Computed values

TiInAsO₆ in P312, compare: mixture | GGA-PBE | band gap in PBE: 1.87 eV